Calculated properties

Calculations on ordered ZnSe0.75Te0.25 (P3m1) with LDA yield a cell volume per atom of 23.2 Å^3/atom. With PET-OMat-S+D3(BJ) (machine-learned potential), we obtain for SrMgSe2 (R-3m) (+1.5% biaxial strain in the (0001) plane, other dimensions held) an E(ε) − E(0) of 4.272 meV atom⁻¹ and an average in-plane stress (σxx + σyy)/2 (tensile > 0) of 1.781 GPa.